1. fluorinated α-phase Al2O3(0001) with 10.2 F per square nanometre, ligand transfer F* + Al(CH3)3 → CH3* + AlF(CH3)2, which hands CH3 to a top Al atom (originally bonded to 2 O and 2 F; already with 1 CH3 in place of as many F), 1.37 nm² slab cell: r2SCAN+rVV10 (remark: not checked against measurements; the ligand ends on another atom; the starting surface has a lower form) ΔE_rxn from the most strongly bound state found to the separated products 1.96 eV
2. gaseous ClNO2, name: nitryl chloride: binary-encounter-Bethe (BEB) theory on G0W0 levels//ωB97X-D3(BJ) (remark: this method missed its lab check) peak value of the total electron ionisation cross-section Q_ion 7.52 Å²
3. Ru(CH2CHCHCH2)(CO)3* → Ru(CO)3* + CH2CHCHCH2* on NH-precovered Ru(0001) (7.5 NH/nm²), slab cell with a surface area of 1.59 nm²: harmonic transition-state theory on r2SCAN+rVV10//rev-vdW-DF2 (remark: the same calculation in rev-vdW-DF2 missed its lab check on clean surfaces' barriers; a ligand is bound by another atom than usual; the layer has a lower arrangement that the search missed; no saddle, and the path may rise further; may be too fast, as any rise to the separated fragments isn't counted) log10 of the rate constant of the forward reaction in s⁻¹ at 200 °C 1.8, log10 of the rate constant of the forward reaction in s⁻¹ at 300 °C 4.2, log10 of the rate constant of the forward reaction in s⁻¹ at 400 °C 5.8
4. V_Ga(H)_2 defect near the interface of an Al2O3 overlayer on GaN(0001), in the GaN, 3.4 Å away from interface 1 with Al2O3, gallium face (0001): DFT-HSE06 (remark: one site in one model; a metastable level; includes a wider rearrangement of the stack; an unsure charge correction; this method missed its lab check) E(+5/+4) − E_V, with E_V of GaN 0.51 eV